DFT results

| formula | case | method | remark | on-site force constant (stiffest axis, with all other atoms held) [eV/Å²] | on-site force constant (middle axis, with all other atoms held) [eV/Å²] | on-site force constant (softest axis, with all other atoms held) [eV/Å²] |
|---|---|---|---|---|---|---|
| monoclinic HfO₂ | H–N defect pair (Hᵢ–Nᵢ), charge +2, C1 symmetry, atom: the defect's N, with 1 H, 2 O and 3 Hf as neighbours | r2SCAN | the structure may be metastable in r2SCAN | 53.9 | 28.7 | 24.3 |